At the LC-ωPBE-D3(BJ)/SMD//B3LYP-D4 level, the aqueous cleavage of the Ge-Si bond of GeH2(SiH3)-SiH3 (a cluster model of SiGe) by H3PO4 (3 further explicit waters, etchant at 1 mol/L, direct path with no adduct) (remark: this method missed its lab check; the change with temperature is unreliable; ωB97M-V's barriers for Ge and SiGe are far above those from measured etch rates) shows a log10 k (Eyring, per bond, k in s⁻¹, 80 °C, 1 M etchant) of -17.0 and a log10 k (Eyring, per bond, k in s⁻¹, 160 °C, 1 M etchant) of -13.3.

According to HISS, a Si dangling bond (backed by three Si) near the interface of SiO2 on Si0.75Ge0.25(001) strained to Si (0.8 Å into the Si0.75Ge0.25 from interface 2, total charge 0, reaction: Si-H + H2O → Si-OH + H2) (remark: one path at one site in one model; not checked against measurements) has an energy of the reaction's starting structure, taking the isolated uncharged passivated site plus H2O in vacuum as zero of 0.38 eV, a transition-state energy relative to the isolated neutral passivated site and gas-phase H2O of 1.83 eV and a product-state energy referenced to the isolated neutral passivated defect and gaseous H2O of 0.26 eV.

According to RPBE//rev-vdW-DF2, the reaction NH3* + F* → NH2* + HF* on the Ir(211) surface (remark: a lower minimum lies just before the saddle) has an E_a relative to separately adsorbed reactants of 0.72 eV.

At the PBEsol level, the band of the Hf-Cl stretch of Cl bonded to Hf (one mode per cell) at the reacting site after the step O-HfCl3* + NH3 → O-HfCl2(NH2)* + HCl (earlier: HfCl4 binds at O-H and loses Cl as HCl) on SiO2(101) (α-cristobalite, 4.9 single silanols/nm²) (1.6 nm² cell) (remark: not checked against measurements; the product may have lower forms; less sure, as it couples to atoms that were held) shows an absolute IR intensity A per cell (E-field perpendicular to the surface) of 10 km/mol.

According to rev-vdW-DF2, SiCl2CH2CHCH2* → SiClCH2CHCH2* + Cl* on the Si-terminated CoSi2(111) surface (remark: this method missed its lab check) has an activation barrier relative to the adsorbed reactant of 0.43 eV.

According to RPBE, a lone Mo adatom on the Ge-alloyed Co(0001) surface, with Ge in 25% of top-layer sites (remark: not checked against measurements; functionals disagree on its spin; the added element's arrangement is assumed) has a hopping diffusion barrier E_hop along the lowest-barrier direction of 0.459 eV and an adatom–substrate atom exchange barrier of 0.679 eV.

At the RPBE//r²SCAN+rVV10 level, the reaction AsH3(g) → AsH2* + H* (dissociative adsorption) at the two atoms of one dimer (bare Si and bare Si) on adsorbate-free Si0.5Ge0.5(001)-(2×1) (2.46 nm² cell) (remark: not checked against measurements; one random arrangement of the alloy) shows an adsorption energy before reaction (negative if bound) of -0.45 eV and an energy of reaction, from isolated reactants to product of -1.77 eV.

At the r²SCAN+rVV10 level, polar orthorhombic HfO2 (space group Pca2_1) with 6.25% of the cations replaced by Lu and 6.25% by Nb (stress-free, one quasi-random Hf28Lu2Nb2O64 cell, single domain, axis 1 the long one and 3 along the polarization as counted from fluorite) (remark: not checked against measurements) shows a piezoelectric stress coefficient e33 of -1.40 C m⁻², a piezoelectric stress coefficient e31 of -1.70 C m⁻², a piezoelectric stress coefficient e32 of -1.49 C m⁻², a piezoelectric stress coefficient e15 of -0.25 C m⁻² and a piezoelectric stress coefficient e24 of 0.68 C m⁻².

At the PBEsol ΔSCF on r²SCAN geometries level, an O atom (bonded to 3 Hf at 2.03 to 2.15 Å; 3.9 Å into the monoclinic HfO2(010) from the electrode's outer plane) in a stack of monoclinic HfO2(010) between Mo(110) electrodes with 5.6 more O per nm² (remark: atoms' shifts narrowly missed their lab check; one small model of the interface; the shift's zero is unsure by a few tenths of an eV) shows an E_B − ⟨E_B⟩ for O 1s (average taken in monoclinic HfO2(010), 3–5.5 Å from the metal) of -0.37 eV, an initial-state O 1s CLS vs. the mean line in m-HfO2(010) 3–5.5 Å from the metal of -0.37 eV and a screening part of the O 1s CLS vs. the mean line in m-HfO2(010) at 3–5.5 Å from the metal of 0.00 eV.

At the scalar-relativistic r²SCAN level, a two-atom system of uncharged Xe and Os in free space (lowest electronic state found, the interaction energy over the bare nuclei's repulsion) (remark: not checked against measurements; lacks spin-orbit coupling, which matters here) shows a screening function χ at an internuclear separation of 1.2 Å of 0.00284, a screening function χ at an internuclear separation of 1.3 Å of 0.00202, a screening function χ at an internuclear separation of 1.4 Å of 0.00143, a screening function χ at an internuclear separation of 1.5 Å of 0.00101, a screening function χ at an internuclear separation of 1.6 Å of 0.000712 and a screening function χ at an internuclear separation of 1.8 Å of 0.000346.

According to ωB97M-V/SMD//B3LYP-D4 with no outer waters and a literature proton hydration energy, the ionization of [Pt(OH)2(H2O)2] in water to its conjugate base [Pt(OH)3(H2O)]⁻ and H⁺ (remark: this method missed its lab check; the method's mean absolute error on like measurements is 4.1 log units) has a −log₁₀ K_a (T = 25 °C) of 7.7 and a standard reaction Gibbs energy at 25 °C of 43.9 kJ/mol.

According to HSE06, interstitial oxygen in InP (in the lowest form on its migration path) (remark: the same calculation in r2SCAN missed its lab check) has a relaxation volume of the defect with charge 0 of 14.3 Å3.